{"formula": "MgMo2O4", "sg": "Fd-3m", "case": "under an applied pressure of 3 GPa", "xc": "PET-OMAD-S (machine-learned potential)", "minimum optical phonon frequency ω_min at the Γ point (imaginary modes negative) [cm^-1]": -385.1}
{"formula": "HfReSn2S8", "sg": "C2/m", "xc": "HSE06 hybrid DFT", "near-Fermi-level density of states (DOS, window half-width ≈ 0.4 eV) [states/eV per atom]": 0.326}
{"formula": "CaZnGeSe4", "sg": "I-4", "xc": "DFT (PBEsol)", "calculated lowest direct bandgap [eV]": 1.645}
{"formula": "Ca6SeTe3S2", "sg": "C2", "xc": "DFT (PBEsol)", "polycrystalline longitudinal sound velocity [km s⁻¹]": 4.758, "transverse elastic wave velocity in the polycrystal [km s⁻¹]": 2.808, "Debye temperature ΘD from the average sound velocity [K]": 308.0}